{"compound": "attack of aqueous OH⁻ that breaks the Si–Si bond of the Si cluster model SiF₃-SiF₃", "system": "with 3 extra explicit water molecules and 1 M etchant, via an associative route", "method": "ωB97M-V/SMD//B3LYP-D4", "remark": "this method missed its lab check", "free energy of the pre-reaction complex with respect to the isolated reactants at 25 °C [kJ/mol]": 32.0, "Gibbs energy of activation for TS1 measured from the separated reactants (Si-O formation and H transfer, 25 °C) [kJ/mol]": 35.5, "relative Gibbs energy of intermediate 1 (adduct, 25 °C, separated reactants = 0) [kJ/mol]": -118.5, "Gibbs energy change from the separated reactants to transition state 2 (Si–Si bond scission) at 25 °C [kJ/mol]": -86.0, "free energy of intermediate 2, with the bond cleaved and a new group on the centre, relative to the isolated reactants at 25 °C [kJ/mol]": -96.7, "Gibbs free energy of intermediate 3 (bond cleaved, new group on the central atom) relative to the separated reactants at 25 °C [kJ/mol]": -100.3}
{"compound": "decomposition of adsorbed BH₂N(C(CH₃)(NCH₃))(CH₃) to adsorbed N,N'-dimethylacetamidinate and adsorbed BH₂ over Co(0001)", "system": "Me-amd: N,N'-dimethylacetamidinate", "method": "r²SCAN+rVV10//rev-vdW-DF2", "remark": "not checked against measurements; a lower, chelated state may have been missed", "ΔE of reaction with adsorbates at infinite separation [eV]": 0.82}
{"compound": "ZnO", "system": "point defect Te_O, μ_tot(q = +6) = 0 μB, μ_tot(q = +5) = 1 μB", "method": "HSE06 hybrid DFT", "remark": "the same atoms are lower as another defect; it has rearranged away from the named sites; one charge is never the lowest (negative U); an unsure charge correction", "charge-state transition level (+6/+5) referenced to the VBM [eV]": 1.16, "charge-state transition level (+6/+5) under the CBM [eV]": 1.39}
{"compound": "bare (111)-oriented copper surface", "system": "surface Cu atom (bonded to 9 Cu, and to N of the adsorbate; 0.2 Å above the adsorbate-free surface's top heavy atom) beside the adsorbed product of the step NMe2* → MeN=CH2* + H* (earlier: NMe2 is adsorbed alone), areal coverage of 1.14 per square nanometer", "method": "r²SCAN on r²SCAN+rVV10 geometries", "remark": "the product may have lower forms", "atoms-in-molecules (AIM) charge on Cu in the ground state [e]": 0.18, "QTAIM charge of Cu in the presence of the core hole, including the hole's charge [e]": 0.67}
{"compound": "m-HfO₂", "system": "Sc_Hf-Si_Hf associate, charge 0, spin 1/2, about C1 symmetry, nucleus: Hf with 7 O at 2.05 to 2.24 Å, 3.1 Å from the atom with the most spin", "method": "HSE06 hybrid DFT", "remark": "a lower, rearranged state exists; the isotropic part lacks core polarization", "¹⁷⁷Hf HFC principal value Aii (lowest in magnitude) [MHz]": -8.36, "hafnium-177 hyperfine interaction tensor eigenvalue with the middle absolute value [MHz]": -8.48, "¹⁷⁷Hf A-tensor eigenvalue of largest magnitude [MHz]": -9.71}
{"compound": "dissociative attachment of an electron to the isolated 1:1 tetrahydrofuran adduct of YCl₃ to give the YCl₃⁻ anion and free THF", "system": "thf: tetrahydrofuran", "method": "ωB97M-V//ωB97X-D3(BJ)", "remark": "not checked against measurements", "0 K thermochemical threshold energy [eV]": 0.15}
{"compound": "β-Ga₂O₃", "space_group": "C2/m", "system": "Si_Ga-Zn_Ga associate, charge state 0, at the Ga site coordinated by 4 O at 1.84–1.87 Å", "method": "r2SCAN meta-GGA", "remark": "such values missed their lab check", "ΔEB(O 1s) w.r.t. perfect bulk (initial-state approx., 1 atom, 1.0 Å from defect center) [eV]": -0.07, "initial-state O 1s core-level binding-energy shift relative to the perfect crystal (single atom 2.2 Å from the defect center, lower value of the 2 inequivalent sites at that distance) [eV]": 0.05, "initial-state O 1s core-level shift (CLS, binding-energy scale) from pristine bulk for one atom in the shell 2.2 Å from the defect center, higher in value of the shell's 2 site classes [eV]": 0.37, "ΔEB(O 1s) w.r.t. perfect bulk (initial-state approx., 1 atom, 2.4 Å from defect center) [eV]": -0.63, "ΔEB(O 1s) w.r.t. perfect bulk (initial-state approx., 1 atom, 2.5 Å from defect center) [eV]": -0.42, "initial-state O 1s core-level binding-energy shift relative to the perfect crystal (single atom 3.0 Å from the defect center, lower value of the 2 inequivalent sites at that distance) [eV]": -0.06}
{"compound": "SiH₂CH₃–H bond-breaking step SiH₃CH₃* → SiH₂CH₃* + H* on Si-terminated CoSi₂(111) with 3.4 acac nm⁻² preadsorbed", "system": "1.49 nm² cell, acac: acetylacetonate", "method": "harmonic transition-state theory on r²SCAN+rVV10//rev-vdW-DF2", "remark": "the same calculation in rev-vdW-DF2 missed its lab check on clean surfaces' barriers; the surface itself rearranges; the layer has a lower arrangement that the search missed", "log10 of the rate constant of the forward reaction in s⁻¹ at 200 °C": -3.4, "log10 of the rate constant of the forward reaction in s⁻¹ at 300 °C": -1.0, "log10 of the rate constant of the forward reaction in s⁻¹ at 400 °C": 0.8}
{"compound": "hydroxylated α-Al₂O₃(11̄02) surface with 4.1 terminal and 4.1 bridging OH groups per nm²", "system": "surface O atom (bonded to 2 H and Al; accepting an H bond from O, donating an H bond to S; 0.1 Å above the adsorbate-free surface's top heavy atom) beside reacted EtSH (split into C2H5S (on Al) and H (on O)), areal coverage of 0.82 per square nanometer", "method": "r²SCAN on r²SCAN+rVV10 geometries", "remark": "other products may be lower", "atoms-in-molecules (AIM) charge on O in the ground state [e]": -1.39, "QTAIM charge of O in the presence of the core hole, including the hole's charge [e]": -0.86}
{"compound": "interstitial H near the interface of HfO2/SiO2 on Si(001)", "system": "4.8 Å into the amorphous HfO2 from interface 2, the first interface of SiO2 with HfO2, bonded to 1 O at charge +1, bonded to 3 Hf at charge -1", "method": "HISS", "remark": "one site in one model; one charge is only metastable; the H stays a proton, with its electrons on the stack's own atoms; the same calculation in HSE06 missed its lab check", "energy of the +1/0 charge transition level above the valence-band maximum of silicon [eV]": 1.71, "energy of the 0/-1 charge transition level above the valence-band maximum of silicon [eV]": -1.01}
{"compound": "amorphous InGaZnO₄ generated with a cooling rate of 270 K/ps", "system": "O atom (neighbours Ga at 1.92 Å (which has 4 O), Zn at 2.16 Å (4 O), In at 2.16 Å (6 O), In at 2.23 Å (5 O); 1.53 Å from the defect) at an O vacancy (charge +2; the missing O was bonded to 1 In and 2 Ga; nearest metals Ga at 2.0 Å, In at 2.1 Å, In at 2.8 Å, Ga at 3.0 Å and Ga at 3.1 Å)", "method": "r²SCAN with a full core hole", "remark": "such values missed their lab check; a learned potential made the glass", "O K-edge XAS onset shift vs. the same atom in the defect-free structure [eV]": 0.13, "shift of the intensity-weighted mean energy of the O K-edge absorption vs. the same atom with the defect absent [eV]": -0.40}
{"compound": "rutile MgF₂", "space_group": "P4₂/mnm", "system": "point defect Br_F, at the chemical-potential limit giving the lowest formation energy, Δμ(Br) = -2.57 eV, Δμ(F) = -5.76 eV (elemental references)", "method": "r²SCAN with HSE06 band edges", "remark": "not checked against measurements", "formation energy E_f of the defect with charge +1 for a Fermi level at the top of the valence band [eV]": 0.02, "formation energy E_f of the defect with charge 0 for a Fermi level at the top of the valence band [eV]": 2.38, "E_form (EF at midgap) [eV]": 2.38}
{"compound": "Si", "space_group": "Fd3̄m", "system": "substitutional S on the Si site at the 30° Shockley partial dislocation, Burgers vector 1/6⟨112⟩, line along ⟨110⟩, glide plane (111), core structure: glide set, with its core atoms paired along the line, one defect per 15.4 Å of line", "method": "r2SCAN meta-GGA", "nearest-neighbor distance of S in bulk, q = +1 [Å]": 2.44, "Löwdin atomic charge on S in the bulk (q = +1) [e]": -0.08, "Hirshfeld-projected atomic moment of sulfur in the bulk for defect charge +1 [μ_B]": 0.06}
{"compound": "InP", "system": "point defect As_In, charge +1, spin 1/2, about Td symmetry, nucleus: In with 4 P at 2.56 Å, 4.97 Å from the atom with the most spin, mean of 12 alike", "method": "HSE06 hybrid DFT", "remark": "the isotropic part lacks core polarization", "indium-115 isotropic HFC constant [MHz]": -3.92, "axial hyperfine parameter b for indium-115 (with A∥ = a + 2b) [MHz]": -0.12}
{"compound": "amorphous In-Zn oxide (In:Zn = 1:5)", "system": "Zn atom (with a share of the trapped electrons; neighbours O at 1.90, 2.10 and 2.14 Å; nearest metal Zn at 2.44 Å; 2.01 Å from the defect) at an O vacancy (charge 0; the missing O was bonded to 1 In and 3 Zn; nearest metals Zn at 1.5 Å, Zn at 2.0 Å, Zn at 2.4 Å, In at 2.5 Å and Zn at 3.1 Å)", "method": "r2SCAN meta-GGA", "remark": "a learned potential made the glass", "s-electron gain inside the atomic sphere vs. the same atom with no defect": 0.07}
{"compound": "O-doped InN (P63mc, 6.25% of N sites substituted, 2.0×10²¹ cm⁻³)", "system": "periodic neutral impurities, r2SCAN lattice of the undoped host, spin-orbit coupling neglected", "method": "r2SCAN meta-GGA", "remark": "not checked against measurements", "electron Fermi energy (EF − Ec) with the donors replaced by host atoms and their electrons compensated by jellium [eV]": 2.067}
{"compound": "wurtzite GaN (0001) slab model (space group P63mc, 10 cation layers, no substrate)", "system": "2×2 cell, 1 N³⁻ added on the positive face and 1 N³⁻ removed from the negative face per 35 Å² cell", "method": "r²SCAN+rVV10", "remark": "not checked against measurements", "interlayer relaxation between cation layers 1 and 2 relative to the bulk (numbered from the positive polar surface) [%]": 0.5, "interlayer relaxation between cation layers 2 and 3 relative to the bulk (numbered from the positive polar surface) [%]": 0.0, "interlayer relaxation between cation layers 3 and 4 relative to the bulk (numbered from the positive polar surface) [%]": -0.2, "interlayer relaxation between cation layers 4 and 5 relative to the bulk (numbered from the positive polar surface) [%]": -0.2, "interlayer relaxation between cation layers 5 and 6 relative to the bulk (numbered from the positive polar surface) [%]": -0.2, "interlayer relaxation between cation layers 6 and 7 relative to the bulk (numbered from the positive polar surface) [%]": -0.2}
{"compound": "TiSi₂", "space_group": "Cmcm", "system": "Co impurity, rich limits from the elemental reference phases or the onset of spontaneous vacancy formation, neglecting secondary compound phases", "method": "RPBE on r²SCAN geometries", "remark": "the same calculation in r2SCAN missed its lab check", "equilibrium activation energy for diffusion by the Si vacancy mechanism, relative to its most stable site (Ti-rich limit) [eV]": 1.31, "activation energy for Si-vacancy-mediated diffusion at equilibrium under Si-rich conditions, referenced to the most stable site [eV]": 2.13}
{"compound": "interstitial C near the interface of Al2O3 on 4H-SiC(0001)", "system": "4.0 Å into the amorphous Al2O3 from interface 2, the C face, (000-1), of 4H-SiC against Al2O3, bonded to 1 Al + 2 O at charge +2, bonded to 5 Al at charge -4", "method": "HSE06 hybrid DFT", "remark": "one site in one model; the defect moves or rebonds away from this site; its depth differs with its charge", "spin-only total magnetic moment of the supercell, charge state -4 [μ_B]": 0.00, "d(C–Al), shortest bond of the C atom, q = -4 [Å]": 1.883, "IAO charge of the C atom, charge state -4 [e]": -1.23}
{"compound": "cluster of 6 Pt atoms on the bare NiAl(110) surface", "system": "lowest total energy among the structures sampled, no cluster-surface reaction", "method": "RPBE", "remark": "the same calculation in r2SCAN+rVV10 missed its lab check; a larger cell may hold a lower, longer shape", "per-atom dissociation energy of the supported cluster into isolated adatoms [eV]": 0.15, "energy per atom relative to the bulk metal [eV]": -0.05, "average binding energy per atom of the supported cluster, free-atom reference (positive = bound) [eV]": 4.88, "energy cost of dividing into two surface-bound clusters with 4 and 2 atoms [eV]": 0.22, "energy cost of dividing into two surface-bound clusters with 3 and 3 atoms [eV]": 0.30}
{"compound": "amorphous In-Zn oxide (In:Zn = 1:2)", "system": "O atom (bonded to 2 In and 2 Zn; 2.47 Å from the defect) at an O vacancy holding one H (charge -1; as H on metal; the missing O was bonded to 2 In and 2 Zn; nearest metals Zn at 1.9 Å, In at 2.1 Å, Zn at 2.4 Å, In at 2.5 Å and Zn at 2.9 Å)", "method": "LAK on r²SCAN geometries", "remark": "such values missed their lab check; a learned potential made the glass; it may ionize in a larger cell; metals trap two of the electrons, and in HSE06 such forms are almost never as stable as charge +1; includes a lasting rearrangement of the glass", "¹⁷O quadrupole coupling C_Q (eQV_zz/h) [MHz]": -1.27}
{"compound": "amorphous 2:1:1 indium-gallium-zinc oxide", "system": "O atom (bonded to 2 In and 1 Ga; 3.08 Å from the defect) at interstitial H (charge -1; as H on metal; nearest metals In at 1.8 Å, Ga at 1.9 Å, Ga at 2.7 Å, Ga at 3.2 Å and In at 3.2 Å)", "method": "LAK on r²SCAN geometries", "remark": "such values missed their lab check; a learned potential made the glass; the structure isn't a minimum in HSE06; usually not the lowest form at this charge; includes a lasting rearrangement of the glass", "¹⁷O quadrupole coupling C_Q (eQV_zz/h) [MHz]": 4.45}
{"compound": "the gas-phase abstraction SiH2I2 + SiCl3 → SiH2I + SiCl3I", "method": "r²SCAN-D4//ωB97X-D3(BJ)", "ΔrH(298 K) [kJ/mol]": 1.0}
{"compound": "F⁻(aq) with NH₄⁺(aq) cleaving the Si-Si bond of SiHF-Si on an edge of a ten-atom silicon cluster capped with H modelling a (100) surface", "system": "microsolvated by 3 additional H2O, c(preassociated etchant) = 1 mol/L, associative path", "method": "LC-ωPBE-D3(BJ)/SMD//B3LYP-D4", "remark": "this method missed its lab check; the change with temperature is unreliable; B3LYP-D4 and ωB97M-V disagree, so the saddle may be misplaced", "log10(k_Eyring/s⁻¹) per bond at 80 °C with 1 mol/L pre-associated etchant": -0.4}
{"compound": "Sb monomer at a close-packed step on Ag(100)", "method": "GGA-PBEsol", "ΔE(terrace → step foot) [eV]": -0.207}
{"compound": "amorphous SiO2 with 4.1 OH per nm²", "system": "band of the O-H stretch of hydrogen-bonded OH bonded to Si (the lower in wavenumber of 2 such; one mode per cell) at the reacting site before the step O-H* + (O)2Hf(C5H5)(NMe2)* → (O)3Hf(C5H5)* + HNMe2 (earlier: HfCp(NMe2)3 binds at O-H and loses NMe2 as HNMe2, then the grafted group loses NMe2 as HNMe2 to another O-H), 1.5 nm² cell", "method": "r²SCAN+rVV10", "remark": "one small patch, and a learned potential made the glass", "mean internuclear distance r of the bonds taking part in the stretch [Å]": 0.980, "longitudinal interatomic force constant (Cartesian IFC) of the bond [eV/Å²]": 40.2, "H···O H-bond distance [Å]": 1.66}
{"compound": "Si-Br bond cleavage in Si(SiH₃)₃-Br (cluster model of halogen-etched Si) by aqueous OH⁻", "system": "2 extra explicit H2O, [etchant] = 1 M, direct route, no adduct", "method": "B3LYP-D4/C-PCM", "remark": "this method missed its lab check; rough, as its top isn't a saddle", "Gibbs free energy at 25 °C of the upper point relative to the lower point (points taken from the ωB97M-V barrier) [kJ/mol]": 40.6}
{"compound": "freestanding (111)-oriented Hf₀.₅Zr₀.₅O₂ thin film 5 cation layers thick, cut from the ferroelectric orthorhombic Pca2_1 phase", "system": "polar direction c, Hf/Zr/Hf/Zr plane sequence, each surface loses 4 O per 45 Å² cell and gains 2 F per O lost", "method": "r²SCAN+rVV10", "remark": "not checked against measurements; includes the effect of the field from its faces' net charge", "slab excess energy over the bulk crystal and isolated HF and H₂O at 0 K, divided by the combined area of both faces [J m⁻²]": -1.009, "E_rel w.r.t. bulk monoclinic P21/c, HF(g) and H₂O(g) at 0 K [meV per cation]": -247.2}
{"compound": "In-Ga-O in the amorphous phase (In:Ga at. ratio 3:1)", "system": "Ga atom (bonded to 5 O; 3.73 Å from the defect) at an O vacancy holding two H (charge 0; as two H on metals; the missing O was bonded to 3 In and 1 Ga; nearest metals Ga at 2.1 Å, In at 2.2 Å, In at 2.2 Å, In at 2.3 Å and In at 3.6 Å)", "method": "LAK on r²SCAN geometries", "remark": "such values missed their lab check; a learned potential made the glass", "gallium-71 quadrupolar coupling C_Q [MHz]": -13.4}
{"compound": "GdScO₃ crystallized in a perovskite lattice", "system": "film orientation: (111), biaxial strain: 0%, SG: P21/c", "method": "r²SCAN+rVV10", "remark": "not checked against measurements; functionals give different space groups", "Sc effective coordination number": 6, "maximum atomic displacement of Sc relative to its ideal position [Å]": 0.00, "maximum atomic displacement of O relative to its ideal position [Å]": 0.75}
{"compound": "IrSi", "space_group": "Pnma", "system": "W impurity, rich limits from the elemental reference phases or the onset of spontaneous vacancy formation, neglecting secondary compound phases", "method": "RPBE on r²SCAN geometries", "remark": "not checked against measurements", "equilibrium activation energy for diffusion by the interstitial mechanism, relative to its most stable site (Ir-rich limit) [eV]": 3.69, "equilibrium activation energy for diffusion by the interstitial mechanism, relative to its most stable site (Si-rich limit) [eV]": 4.32}
{"compound": "La atom dissolved interstitially in amorphous Ni₅₀Zr₅₀", "system": "atom relaxed after insertion at the largest voids, unweighted mean over sites", "method": "RPBE on r²SCAN geometries", "remark": "the same calculation in r2SCAN missed its lab check; a learned potential made the glass; some hops end in hardly any well; other atoms move most in some hops; single hops understate the barrier to diffusion", "single-hop diffusion barrier, easiest hop [eV]": 1.36}